## SiO<sub>2</sub>/Si(110) (model 2), Si atom (bonded to 3 O at 1.61 to 1.62 Å and 1 Si at 2.29 Å; 0.5 Å into the Si from the interface) in a stack
DFT-HSE06 results
remark: one small model of the interface
ground-state IAO charge of Si: 1.46 e

## HfO<sub>2</sub> on SiO<sub>2</sub>/Si(001), Si atom (bonded to 3 O at 1.63 to 1.65 Å and 1 Si at 2.41 Å; 1.3 Å from the defect's centre; 2.7 Å into the amorphous SiO2 from the Si/SiO2 interface at the channel's upper face) at an O vacancy (charge 0; 2.7 Å into the amorphous SiO2 from the SiO2/HfO2 interface nearest the channel's upper face) in a stack
DFT-HSE06 results
remark: one small model of the interface
ground-state IAO charge of Si: 1.39 e

## SiO<sub>2</sub> on 4H-SiC(0001) and (000-1), Si atom (bonded to 3 C at 1.85 to 1.86 Å and 1 Si at 2.24 Å; bonded to the added Si; 5.6 Å into the 4H-SiC from the interface at the Si face (0001) of 4H-SiC) at Si on C's site (charge +1; spin moment 1 μB; 6.4 Å into the 4H-SiC from the interface at the Si face (0001) of 4H-SiC) in a stack
DFT-HSE06 results
remark: one small model of the interface; not converged with the cell's size
ground-state IAO charge of Si: 0.89 e